Relaxed structures from a DFT study of Se on O's site in HfZrO4 (P-1)

They can include metastable forms and reference structures, such as a clean host or a free molecule. Learned potentials proposed many of the starting structures, and made any amorphous part.

A periodic cell (Hf12O47SeZr12, charge +6), relaxed in r2SCAN with forces of up to 0.32 eV/Å left:
72
Lattice="-6.0065 5.1987 -5.2178 -6.0416 -5.2094 -5.2139 -3.3502 0.0228 10.493" pbc="T T T"
O -8.567 -0.91 -6.999
Zr -10.224 0.173 -6.693
Hf -7.378 2.747 -6.385
Hf -7.459 -2.464 -6.28
O -9.052 1.659 -5.918
O -11.009 -1.281 -5.274
O -6.189 1.263 -5.16
O -6.346 -3.989 -5.09
O -11.492 1.196 -5.102
O -8.128 -1.769 -4.343
O -8.269 3.594 -4.339
Hf -9.916 -2.566 -4.136
Hf -9.998 2.135 -4.118
Hf -4.761 2.378 -4.077
Zr -6.956 -0.213 -3.695
Zr -12.229 -0.227 -3.644
Zr -6.626 4.992 -3.605
O -8.689 0.834 -3.389
O -5.398 -1.353 -2.748
O -10.571 -1.197 -2.68
O -5.269 3.789 -2.668
O -5.857 -3.855 -2.498
O -5.917 1.368 -2.475
O -11.018 1.473 -2.485
O -2.621 -0.937 -1.771
O -12.887 -0.865 -1.734
O -7.641 -0.863 -1.673
O -7.553 4.414 -1.721
Zr -4.347 0.227 -1.611
Zr -14.618 0.188 -1.457
Zr -9.374 0.213 -1.437
Hf -6.446 -2.42 -1.185
Hf -6.541 2.782 -1.01
O -8.304 1.847 -0.841
O -3.18 1.795 -0.809
O -8.159 -3.342 -0.568
O -5.037 -1.47 -0.097
O -10.073 -1.304 -0.037
O -10.616 1.252 0.134
O -5.417 1.255 0.255
O -12.452 -1.822 0.781
Se -3.441 -0.326 0.829
O -7.259 3.351 0.924
Hf -9.062 2.372 1.074
Hf -9.2 -2.87 1.227
Zr -11.263 -0.237 1.543
O -8.114 0.594 1.528
O -2.535 0.855 1.772
O -7.86 -4.232 1.893
O -12.981 0.838 1.861
Zr -6.235 0.432 2.032
O -4.281 -0.972 2.212
O -9.663 3.821 2.516
O -9.686 -1.406 2.573
O -10.222 -3.898 2.794
O -10.163 1.32 2.765
O -4.636 1.55 2.827
O -6.842 -1.132 3.156
Zr -8.664 0.097 3.707
O -7.082 1.471 3.813
Zr -3.233 0.293 3.934
Hf -5.599 2.911 4.147
Hf -5.756 -2.493 4.223
O -7.408 -3.526 4.514
O -4.106 -1.266 5.038
O -9.214 -1.301 5.156
O -9.222 3.862 5.213
O -4.528 1.262 5.424
O -6.424 -1.735 6.043
Hf -8.115 -2.799 6.345
Zr -5.237 -0.252 6.778
O -6.979 0.843 7.01

A periodic cell (Hf12O47SeZr12, charge +5, atomic moments summing to 0.8 μB), relaxed in r2SCAN with forces of up to 0.29 eV/Å left:
72
Lattice="-6.0065 5.1987 -5.2178 -6.0416 -5.2094 -5.2139 -3.3502 0.0228 10.493" pbc="T T T"
O -8.538 -0.905 -6.975
Zr -10.21 0.209 -6.661
Hf -7.35 -2.387 -6.3
Hf -7.316 2.669 -6.319
O -9.131 1.792 -5.961
O -10.974 -1.258 -5.266
O -6.288 -3.962 -5.09
O -6.32 1.245 -5.135
O -11.493 1.273 -5.104
O -8.196 -1.768 -4.419
O -8.151 3.481 -4.324
Hf -9.967 -2.628 -4.086
Hf -9.995 2.328 -4.065
Zr -12.179 -0.182 -3.662
Zr -7.069 -0.221 -3.747
Zr -6.629 4.95 -3.576
O -8.773 0.865 -3.426
O -5.448 -1.387 -2.738
O -10.574 -1.304 -2.661
O -5.248 3.772 -2.655
O -5.818 -3.885 -2.497
O -11.046 1.378 -2.473
O -6.031 1.377 -2.532
O -12.886 -0.894 -1.764
O -7.712 -0.895 -1.753
O -2.641 -0.892 -1.655
O -7.583 4.427 -1.748
Zr -4.672 0.184 -1.643
Zr -14.562 0.217 -1.451
Zr -9.425 0.22 -1.458
Hf -6.576 -2.515 -1.203
Hf -6.552 2.834 -1.02
O -3.046 1.629 -0.767
O -8.267 1.788 -0.799
O -8.272 -3.4 -0.653
O -10.072 -1.313 -0.056
O -5.489 -1.338 0.051
Se -2.817 -0.045 0.117
O -5.412 1.356 0.1
O -10.561 1.268 0.155
O -12.394 -1.774 0.849
O -7.29 3.482 0.854
Hf -8.996 2.379 1.117
Hf -9.239 -2.916 1.167
Zr -11.218 -0.221 1.551
Zr -5.985 -0.033 1.643
O -7.821 0.783 1.743
O -2.6 0.892 1.766
O -7.847 -4.196 1.874
O -12.92 0.872 1.886
O -9.619 -1.409 2.534
O -4.407 -1.299 2.529
O -9.701 3.827 2.57
O -4.895 1.38 2.745
O -10.22 -3.888 2.791
O -10.077 1.304 2.766
O -6.841 -1.015 3.283
Zr -8.509 0.158 3.722
Zr -3.366 0.155 3.798
Hf -5.629 -2.409 4.172
Hf -5.653 2.854 4.172
O -7.306 1.665 4.438
O -7.332 -3.492 4.49
O -9.196 -1.282 5.156
O -4.062 -1.278 5.16
O -9.169 3.889 5.195
O -4.598 1.223 5.385
O -6.401 -1.701 6.057
Hf -8.055 -2.818 6.323
Hf -8.057 2.36 6.32
Zr -5.237 -0.234 6.805
O -7.012 0.834 7.144

A periodic cell (Hf12O47SeZr12, charge +5, atomic moments summing to 0.8 μB), relaxed in r2SCAN with forces of up to 0.26 eV/Å left:
72
Lattice="-6.0065 5.1987 -5.2178 -6.0416 -5.2094 -5.2139 -3.3502 0.0228 10.493" pbc="T T T"
O -8.613 -0.788 -7.166
Zr -10.396 0.011 -6.6
Hf -7.516 -2.391 -6.395
O -9.053 1.744 -6.202
O -10.98 -1.345 -5.257
O -6.445 -3.942 -5.198
O -11.336 1.26 -5.095
O -6.17 1.285 -5.059
O -8.18 -1.717 -4.5
O -8.094 3.467 -4.505
Hf -5.102 -2.73 -4.335
Hf -9.849 -2.856 -4.084
Hf -9.858 2.443 -4.108
Zr -7.022 -0.191 -3.711
Zr -12.062 -0.23 -3.635
O -8.683 0.918 -3.465
O -5.405 -1.359 -2.763
O -10.477 -1.363 -2.698
O -5.288 3.82 -2.661
O -5.66 -3.935 -2.604
O -5.846 1.338 -2.474
O -10.96 1.355 -2.439
O -2.65 -1.186 -1.918
O -12.802 -0.918 -1.772
O -7.676 -0.912 -1.837
O -7.646 4.262 -1.83
Zr -14.472 0.233 -1.459
Zr -9.37 0.207 -1.509
Zr -4.378 0.255 -1.497
Hf -6.48 -2.398 -1.083
Hf -6.53 2.767 -1.037
O -3.105 1.691 -0.82
O -8.097 -3.561 -0.748
O -8.215 1.709 -0.738
O -9.969 -1.29 -0.104
O -4.885 -1.295 -0.133
O -5.403 1.261 0.146
O -10.524 1.282 0.216
O -12.313 -1.652 0.844
O -7.2 -1.705 0.76
O -7.27 3.531 0.812
Hf -8.853 -2.817 1.09
Hf -8.902 2.407 1.148
Zr -10.943 -0.311 1.503
Zr -0.92 -0.252 1.549
Zr -6.021 -0.226 1.548
O -2.583 0.904 1.839
O -7.728 0.89 1.874
O -7.697 -4.217 1.963
O -9.556 -1.384 2.512
O -4.442 -1.366 2.52
Se -12.368 2.515 2.539
O -9.582 3.888 2.616
O -10.097 -3.854 2.747
O -9.996 1.347 2.81
O -4.919 1.332 2.76
O -6.776 -0.993 3.482
Zr -3.336 0.208 3.72
Zr -8.375 0.226 3.758
Hf -5.54 2.829 4.143
Hf -5.55 -2.445 4.182
Hf -10.39 2.794 4.363
O -7.22 1.718 4.527
O -7.245 -3.608 4.784
O -9.268 -1.247 5.078
O -4.075 -1.283 5.168
O -9.012 3.973 5.25
O -4.409 1.318 5.341
O -6.395 -1.679 6.15
Hf -7.921 2.402 6.421
Zr -5.024 -0.055 6.734
O -6.796 0.892 7.145

A periodic cell (Hf12O47SeZr12, charge +3, atomic moments summing to 0.8 μB), relaxed in r2SCAN with forces of up to 0.25 eV/Å left:
72
Lattice="-6.0065 5.1987 -5.2178 -6.0416 -5.2094 -5.2139 -3.3502 0.0228 10.493" pbc="T T T"
O -8.607 -0.817 -7.137
Zr -10.408 0.053 -6.628
Hf -7.488 -2.395 -6.37
O -9.043 1.663 -6.155
O -10.969 -1.333 -5.272
O -6.441 -3.947 -5.171
O -11.37 1.24 -5.095
O -6.211 1.299 -5.073
O -8.145 -1.74 -4.452
O -8.095 3.385 -4.436
Hf -5.084 -2.738 -4.263
Hf -9.843 -2.854 -4.09
Hf -9.857 2.404 -4.113
Zr -6.989 -0.17 -3.706
Zr -12.069 -0.254 -3.635
O -8.706 0.87 -3.445
O -10.478 -1.381 -2.692
O -5.425 -1.346 -2.746
O -5.298 3.841 -2.69
O -5.77 -3.923 -2.566
O -5.835 1.347 -2.483
O -10.978 1.334 -2.443
O -12.793 -0.923 -1.76
O -7.685 -0.905 -1.81
O -7.639 4.266 -1.801
O -2.454 -0.794 -1.709
Zr -9.378 0.193 -1.498
Zr -4.261 0.21 -1.502
Zr -14.495 0.212 -1.447
Hf -6.49 -2.392 -1.087
Hf -6.502 2.75 -1.052
O -8.14 -3.544 -0.769
O -8.203 1.7 -0.755
O -3.138 1.795 -0.84
O -9.979 -1.312 -0.089
O -4.88 -1.326 -0.131
O -5.374 1.24 0.145
O -10.508 1.255 0.208
O -7.202 -1.737 0.78
O -12.344 -1.643 0.849
O -7.24 3.483 0.819
Hf -8.879 -2.849 1.104
Hf -8.883 2.366 1.156
Zr -10.964 -0.32 1.536
Zr -0.955 -0.276 1.523
Zr -6.004 -0.248 1.542
O -2.635 0.849 1.809
O -7.721 -4.275 1.925
O -7.674 0.874 1.858
Se -12.259 2.222 2.355
O -9.557 -1.404 2.523
O -4.425 -1.394 2.524
O -9.53 3.841 2.571
O -10.081 -3.855 2.756
O -9.879 1.278 2.832
O -4.919 1.321 2.778
O -6.756 -0.999 3.467
Zr -3.354 0.185 3.746
Zr -8.374 0.23 3.783
Hf -5.571 -2.456 4.173
Hf -10.543 2.831 4.239
Hf -5.543 2.812 4.165
O -7.224 1.726 4.519
O -7.284 -3.597 4.71
O -9.244 -1.245 5.102
O -4.099 -1.307 5.181
O -9.079 3.955 5.208
O -4.434 1.286 5.38
O -6.462 -1.728 6.114
Hf -7.99 2.399 6.393
Zr -5.074 -0.124 6.824
O -6.842 0.882 7.077

A periodic cell (Hf12O47SeZr12, charge +2), relaxed in r2SCAN with forces of up to 0.27 eV/Å left:
72
Lattice="-6.0065 5.1987 -5.2178 -6.0416 -5.2094 -5.2139 -3.3502 0.0228 10.493" pbc="T T T"
O -8.611 -0.85 -7.125
Zr -10.407 0.063 -6.632
Hf -7.468 -2.381 -6.363
Hf -7.247 2.83 -6.279
O -8.996 1.557 -6.071
O -10.967 -1.323 -5.27
O -6.415 -3.923 -5.159
O -11.384 1.248 -5.1
O -6.21 1.317 -5.072
O -8.135 -1.726 -4.436
O -8.104 3.397 -4.432
Hf -5.038 -2.699 -4.24
Hf -9.838 -2.836 -4.092
Hf -9.856 2.394 -4.116
Zr -6.986 -0.146 -3.706
Zr -12.074 -0.24 -3.636
O -8.696 0.893 -3.406
O -10.478 -1.366 -2.69
O -5.438 -1.304 -2.748
O -5.295 3.862 -2.707
O -5.798 -3.902 -2.559
O -10.985 1.341 -2.451
O -5.826 1.373 -2.483
O -12.798 -0.909 -1.763
O -7.688 -0.891 -1.799
O -7.625 4.29 -1.801
O -2.396 -0.695 -1.668
Zr -14.509 0.231 -1.452
Zr -9.381 0.209 -1.486
Zr -4.227 0.217 -1.502
Hf -6.493 -2.378 -1.096
Hf -6.495 2.763 -1.056
O -8.157 -3.518 -0.777
O -8.185 1.713 -0.759
O -3.137 1.83 -0.836
O -9.993 -1.299 -0.083
O -4.87 -1.328 -0.144
O -5.361 1.249 0.141
O -10.48 1.262 0.179
O -7.199 -1.734 0.782
O -12.355 -1.623 0.844
O -7.231 3.487 0.821
Hf -8.9 -2.827 1.106
Hf -8.885 2.378 1.151
Zr -0.949 -0.256 1.507
Zr -6 -0.24 1.53
Zr -11.008 -0.273 1.556
O -7.663 0.885 1.84
O -2.636 0.857 1.799
O -7.736 -4.275 1.901
Se -12.302 2.121 2.383
O -9.559 -1.364 2.524
O -4.418 -1.384 2.513
O -9.54 3.858 2.55
O -10.077 -3.821 2.747
O -9.843 1.324 2.834
O -4.915 1.338 2.777
O -6.747 -0.97 3.441
Zr -3.353 0.197 3.744
Zr -8.377 0.248 3.777
Hf -5.576 -2.43 4.173
Hf -5.542 2.83 4.168
O -7.218 1.738 4.514
O -7.295 -3.572 4.657
O -9.228 -1.222 5.107
O -4.065 -1.295 5.16
O -9.092 3.964 5.19
O -4.445 1.289 5.383
O -6.419 -1.735 6.042
Hf -7.999 2.413 6.383
Zr -5.095 -0.149 6.818
O -6.852 0.883 7.065

A periodic cell (Hf12O47SeZr12, charge +4), relaxed in r2SCAN with forces of up to 0.34 eV/Å left:
72
Lattice="-6.0065 5.1987 -5.2178 -6.0416 -5.2094 -5.2139 -3.3502 0.0228 10.493" pbc="T T T"
O -8.507 -0.73 -7.163
Zr -10.291 0.131 -6.597
Hf -7.462 -2.352 -6.309
Hf -7.424 2.794 -6.289
O -9.121 1.722 -6.05
O -6.374 -3.857 -5.16
O -10.927 -1.26 -5.247
O -11.423 1.264 -5.064
O -6.265 1.285 -5.089
O -8.178 -1.664 -4.453
O -8.134 3.461 -4.385
Hf -4.877 -2.589 -4.182
Hf -9.85 -2.81 -4.082
Hf -9.842 2.425 -4.106
Hf -4.765 2.357 -4.098
Zr -6.998 -0.155 -3.671
Zr -12.028 -0.134 -3.634
O -8.706 0.895 -3.379
O -5.405 -1.293 -2.7
O -5.247 3.879 -2.724
O -5.532 -3.855 -2.596
O -10.573 -1.356 -2.625
O -5.852 1.396 -2.467
O -10.982 1.373 -2.422
O -7.674 -0.889 -1.759
O -2.51 -0.819 -1.772
O -7.553 4.355 -1.767
Zr -4.258 0.235 -1.488
Zr -9.34 0.25 -1.458
O -12.723 -0.68 -1.348
Hf -6.459 -2.368 -1.052
Hf -6.441 2.813 -1.025
O -8.13 -3.507 -0.75
O -8.142 1.789 -0.753
O -3.127 1.831 -0.839
O -4.904 -1.271 -0.096
O -9.952 -1.303 -0.024
O -10.378 1.297 0.18
O -5.367 1.286 0.17
Se -12.905 0.02 0.327
O -7.173 -1.775 0.853
O -12.331 -1.728 0.928
O -7.15 3.488 0.961
Hf -8.871 -2.864 1.116
Hf -8.857 2.45 1.145
Zr -0.908 -0.225 1.516
Zr -10.694 -0.208 1.65
Zr -6.022 -0.216 1.557
O -7.797 0.818 1.843
O -2.574 0.929 1.824
O -7.808 -4.374 1.94
O -4.427 -1.347 2.542
O -9.601 3.877 2.543
O -9.422 -1.432 2.634
O -10.219 -3.813 2.719
O -4.9 1.336 2.764
O -10.014 1.379 2.808
O -6.696 -0.852 3.572
Zr -8.819 -4.965 3.698
Zr -3.301 0.2 3.728
Zr -8.377 0.286 3.825
Hf -5.507 -2.366 4.194
Hf -5.447 2.713 4.201
O -7.267 1.855 4.449
O -7.286 -3.507 4.519
O -9.249 3.91 5.144
O -4.019 -1.262 5.169
O -9.183 -1.212 5.189
O -4.456 1.286 5.352
O -6.333 -1.908 6.192
Zr -5.218 -0.221 6.761
O -6.948 0.841 6.998

A periodic cell (Hf12O47SeZr12, charge -1, atomic moments summing to 0.8 μB), relaxed in r2SCAN with forces of up to 0.34 eV/Å left:
72
Lattice="-6.0065 5.1987 -5.2178 -6.0416 -5.2094 -5.2139 -3.3502 0.0228 10.493" pbc="T T T"
O -8.459 -0.828 -6.995
Zr -10.257 0.167 -6.678
Hf -7.38 -2.416 -6.317
Hf -7.341 2.82 -6.301
O -9.09 1.74 -6.061
O -10.909 -1.282 -5.284
O -6.388 -3.858 -5.114
O -11.395 1.263 -5.067
O -6.264 1.313 -5.089
O -8.118 -1.74 -4.379
O -8.113 3.476 -4.393
Hf -9.82 -2.816 -4.093
Hf -9.838 2.413 -4.13
Zr -6.97 -0.149 -3.68
Zr -12.042 -0.228 -3.647
O -8.693 0.893 -3.414
O -10.451 -1.349 -2.682
O -5.378 -1.299 -2.694
O -5.356 3.747 -2.64
O -5.836 1.329 -2.464
O -10.992 1.373 -2.462
O -5.836 -3.796 -2.445
O -2.515 -0.868 -1.782
O -12.713 -0.828 -1.675
O -7.649 -0.849 -1.747
O -7.6 4.348 -1.749
Zr -9.391 0.238 -1.475
Zr -4.246 0.218 -1.498
Zr -14.461 0.256 -1.398
Hf -6.493 -2.378 -1.044
Hf -6.452 2.796 -1.048
O -8.178 -3.475 -0.771
O -8.176 1.771 -0.799
O -3.09 1.786 -0.834
O -9.902 -1.308 -0.083
O -4.902 -1.273 -0.094
O -10.454 1.27 0.124
O -5.364 1.279 0.15
O -7.182 -1.786 0.892
O -7.173 3.428 0.877
O -12.123 -2.03 0.971
Hf -8.938 2.423 1.111
Hf -8.914 -2.876 1.154
Se -13.169 0.435 1.205
Zr -0.845 -0.21 1.538
Zr -10.847 -0.325 1.597
Zr -6.038 -0.202 1.565
O -7.802 -4.425 1.818
O -7.812 0.836 1.78
O -2.609 0.87 1.802
O -4.431 -1.356 2.523
O -9.383 -1.467 2.647
O -9.55 3.87 2.554
O -10.096 1.417 2.742
O -10.12 -3.881 2.768
O -4.908 1.381 2.752
O -6.644 -0.705 3.529
Zr -3.338 0.209 3.726
Zr -8.496 0.274 3.727
O -7.486 -3.152 4.191
Hf -5.63 -2.366 4.155
Hf -5.536 2.803 4.219
O -7.299 1.828 4.434
O -4.015 -1.288 5.157
O -9.222 -1.164 5.178
O -9.173 3.929 5.16
O -4.427 1.229 5.351
O -6.351 -1.768 6.092
Hf -8.205 -2.55 6.29
Hf -7.969 2.401 6.363
Zr -5.126 -0.215 6.79
O -6.93 0.787 7.033

A periodic cell (Hf12O47SeZr12, charge +6), relaxed in r2SCAN with forces of up to 0.33 eV/Å left:
72
Lattice="-6.0065 5.1987 -5.2178 -6.0416 -5.2094 -5.2139 -3.3502 0.0228 10.493" pbc="T T T"
O -8.533 -0.717 -7.172
Zr -10.323 0.094 -6.591
Hf -7.511 -2.322 -6.272
Hf -7.498 2.729 -6.338
O -9.137 1.742 -6.099
O -6.441 -3.797 -5.201
O -10.975 -1.27 -5.225
O -11.381 1.279 -5.067
O -6.231 1.43 -5.092
O -8.218 -1.624 -4.452
O -7.928 3.489 -4.475
Hf -4.924 -2.565 -4.192
Hf -9.863 -2.808 -4.079
Hf -9.81 2.449 -4.107
Hf -4.721 2.31 -4.011
Zr -12.019 -0.139 -3.656
Zr -6.999 -0.126 -3.653
O -8.688 0.945 -3.378
O -5.415 -1.313 -2.676
O -5.514 -3.9 -2.646
O -10.57 -1.361 -2.64
O -5.255 3.823 -2.638
O -10.992 1.37 -2.452
O -5.858 1.358 -2.443
O -7.692 -0.889 -1.782
O -2.495 -0.817 -1.79
O -7.563 4.344 -1.754
Zr -9.371 0.224 -1.471
Zr -4.258 0.217 -1.46
O -12.649 -0.704 -1.366
Hf -6.46 -2.352 -1.048
Hf -6.468 2.778 -1.001
O -8.109 -3.524 -0.771
O -3.159 1.844 -0.84
O -8.213 1.773 -0.724
O -4.869 -1.272 -0.076
O -9.95 -1.335 -0.03
Se -12.977 -0.153 0.229
O -10.546 1.195 0.175
O -5.39 1.28 0.178
O -7.176 -1.749 0.813
O -12.273 -1.735 0.918
Hf -8.871 -2.83 1.039
O -7.201 3.499 0.977
Hf -8.872 2.428 1.148
Zr -6.02 -0.221 1.562
Zr -0.91 -0.144 1.606
Zr -10.677 -0.261 1.707
O -2.58 0.932 1.842
O -7.797 -4.311 1.936
O -7.788 0.823 1.859
O -4.4 -1.364 2.547
O -10.308 -3.746 2.634
O -9.396 -1.426 2.647
O -9.587 3.878 2.612
O -4.895 1.308 2.75
O -10.013 1.362 2.799
Zr -8.921 -4.817 3.527
O -6.703 -0.889 3.572
Zr -3.317 0.164 3.743
Zr -8.346 0.312 3.837
Hf -5.533 -2.409 4.189
Hf -5.415 2.66 4.175
O -7.24 1.867 4.486
O -7.378 -3.657 4.58
O -4.055 -1.331 5.186
O -9.214 -1.139 5.207
O -4.439 1.231 5.323
O -8.601 4.35 5.366
O -6.377 -1.938 6.157
Zr -5.258 -0.266 6.728
O -6.964 0.793 7.002

A periodic cell (Hf24O95SeZr24), relaxed in r2SCAN with forces of up to 0.11 eV/Å left:
144
Lattice="4.2063 -10.4216 -5.2528 -4.2767 -10.3946 5.2606 -6.9153 -0.0147 -10.4522" pbc="T T T"
Zr -3.553 -10.627 -14.166
O -2.499 -9.018 -12.941
O -4.299 -11.271 -12.239
O -4.325 -6.068 -12.239
Zr -0.916 -10.268 -11.945
Hf -3.155 -12.836 -11.548
Hf -3.158 -7.605 -11.549
O -4.912 -13.837 -11.282
O -4.877 -8.667 -11.265
O -6.827 -16.799 -10.605
O -1.567 -11.723 -10.566
O -6.709 -1.306 -10.557
O -6.715 -11.688 -10.549
O -6.694 -6.493 -10.549
O -2.046 -9.169 -10.346
O -3.971 -17.373 -9.662
O -3.892 -12.174 -9.637
O -3.875 -6.994 -9.631
Hf -5.822 -18.169 -9.458
Hf -5.628 -13.217 -9.353
Hf -5.615 -8.04 -9.357
Hf -0.481 -8.046 -9.403
Hf -5.533 -2.848 -9.343
Zr -2.726 -15.86 -8.942
Zr -7.937 -15.767 -8.917
Zr -2.702 -10.654 -8.935
Zr -7.845 -10.642 -8.91
Zr -2.685 -5.462 -8.943
Zr -7.811 -5.418 -8.917
O -4.465 -14.76 -8.676
O -4.443 -9.558 -8.663
O 0.682 -9.565 -8.707
O -4.463 -4.442 -8.683
O -6.333 -16.893 -7.954
O -1.114 -11.798 -7.966
O -1.098 -6.598 -7.977
O -6.244 -11.767 -7.932
O -6.253 -6.599 -7.933
O -6.261 -1.461 -7.881
O -1.627 -14.289 -7.737
O -6.768 -14.246 -7.711
O -6.759 -9.066 -7.707
O -1.609 -9.075 -7.735
O -6.71 -3.891 -7.707
O -3.449 -16.518 -7.035
O -3.407 -11.289 -7.01
O 1.701 -11.285 -7.042
O -3.396 -6.093 -7.007
O -8.491 -5.959 -6.969
O -8.529 -11.259 -6.94
Zr -5.141 -10.187 -6.753
Zr -0.03 -10.202 -6.764
Zr -5.173 -15.407 -6.747
Zr -5.145 -5.023 -6.73
Hf -2.269 -18.033 -6.325
Hf -7.384 -12.825 -6.27
Hf -2.243 -12.815 -6.321
O -9.294 -8.373 -6.298
Hf -7.43 -7.592 -6.327
Hf -2.222 -7.607 -6.317
O -4.007 -19.101 -6.088
O 1.128 -8.651 -6.074
O -3.947 -13.904 -6.044
O -9.13 -13.843 -6.02
O -3.94 -8.668 -6.043
O -3.957 -3.472 -6.05
O -0.704 -16.906 -5.353
O -5.839 -16.929 -5.342
O -5.719 -11.73 -5.33
O -0.682 -11.693 -5.35
O -5.828 -6.504 -5.314
O -0.666 -6.484 -5.342
O -6.251 -14.4 -5.12
O -1.162 -14.349 -5.124
O -6.228 -9.166 -5.112
O -1.153 -9.144 -5.11
O -6.271 -3.942 -5.095
O -1.135 -3.931 -5.111
O -3.029 -17.38 -4.441
O -2.975 -12.192 -4.402
O 2.119 -12.131 -4.422
O -2.977 -6.963 -4.404
O 2.125 -6.932 -4.436
O -2.967 -1.77 -4.41
O -7.914 -12.423 -4.29
Hf 0.406 -13.209 -4.158
Hf -4.681 -13.301 -4.139
Hf -4.695 -8.021 -4.144
Hf 0.424 -8.027 -4.14
Hf -4.69 -2.838 -4.127
Se -8.957 -9.961 -4.045
Zr -1.821 -15.854 -3.726
Zr -6.644 -10.749 -3.689
Zr -1.811 -10.639 -3.706
Zr -1.789 -5.432 -3.699
O 1.562 -14.739 -3.467
O -3.556 -14.781 -3.428
O -3.563 -9.573 -3.43
O 1.598 -9.535 -3.447
O -3.534 -4.358 -3.432
O -0.258 -16.961 -2.747
O -0.225 -11.763 -2.727
O -5.351 -6.591 -2.712
O -0.208 -6.56 -2.72
O -5.227 -11.869 -2.65
O -0.777 -19.462 -2.514
O -5.875 -14.294 -2.479
O -0.746 -14.246 -2.509
O -5.835 -9.101 -2.487
O -0.716 -9.047 -2.496
O -0.724 -3.842 -2.487
O -2.57 -16.481 -1.809
O -7.592 -11.253 -1.763
O -2.502 -11.256 -1.755
O -2.506 -6.074 -1.767
Zr 0.846 -15.344 -1.554
Zr -4.286 -15.391 -1.493
Zr -4.225 -10.183 -1.46
Zr 0.872 -10.191 -1.523
Zr -4.241 -4.987 -1.498
Zr 0.855 -4.973 -1.497
Hf -1.428 -18.007 -1.121
Hf -1.366 -12.798 -1.069
Hf -1.338 -7.594 -1.068
Hf -1.334 -2.369 -1.071
Hf -6.499 -12.818 -1.043
O -3.096 -13.863 -0.791
O -3.065 -8.648 -0.789
O -3.06 -3.451 -0.8
O -4.927 -11.675 -0.061
O -0.409 -19.455 0.093
O -0.29 -14.291 0.127
O -5.384 -9.122 0.133
O -0.267 -9.129 0.127
O -0.227 -3.919 0.132
O -2.112 -12.167 0.846
O -2.082 -6.957 0.858
Hf -3.863 -13.185 1.122
Hf -3.809 -8.017 1.132
Zr -6.051 -10.615 1.556
O -2.721 -14.712 1.832
O -2.694 -9.597 1.778
O -4.469 -11.743 2.55
Zr -3.351 -10.141 3.779
